First-principles data

[r²SCAN on HSE06 geometries] monoclinic Ga2O3, complex of iron on the gallium site and zinc on the gallium site, charge +2, spin 3, on the Ga site with 4 O at a mean 1.84 Å and the Ga site with 6 O at a mean 2.00 Å, about C1 symmetry, nucleus: Fe with 6 O at 1.78 to 2.16 Å, part of the defect and with the most spin (remark: transition-metal guests' couplings missed their lab check; the ground state is unsure; the orbital term is left out, and may be large): isotropic ⁵⁷Fe hyperfine coupling constant A_iso = -8.86 MHz, anisotropic ⁵⁷Fe hyperfine coupling constant b (A∥ = a + 2b) = 2.49 MHz
[HSE06] cubic diamond (C), substitutional iron atom, charge -1, spin 1/2, about C3v symmetry, nucleus: Fe with 4 C at 1.75 Å, part of the defect and with the most spin (remark: transition-metal guests' couplings missed their lab check; the orbital term is left out, and may be large): isotropic ⁵⁷Fe hyperfine coupling constant A_iso = -0.40 MHz, anisotropic ⁵⁷Fe hyperfine coupling constant b (A∥ = a + 2b) = 22.2 MHz